{"formula": "bilayer of GaSe-type Ga2SSe (Se-Ga-Ga-S from the bottom) on GaSe in AbbA CbbC stacking", "case": "bottom-up stacking notation, uppercase anions, strained into a commensurate 1×1 cell", "xc": "HSE06-D3(BJ) on r2SCAN+rVV10 geometries", "remark": "not checked against measurements", "electrostatic potential step (vacuum above minus below) [mV]": -214.6}
{"formula": "pristine Ta(110) surface", "case": "reaction Ni(CO)4 → Ni(CO)3* + CO* (dissociative adsorption), 1.23 nm² slab cell", "xc": "RPBE//r2SCAN+rVV10", "remark": "r2SCAN+rVV10 missed its lab check on barriers", "activation barrier (from the adsorbed state) [eV]": 0.26, "transition-state energy (relative to the separated reactants) [eV]": -3.82, "reverse barrier [eV]": 0.12}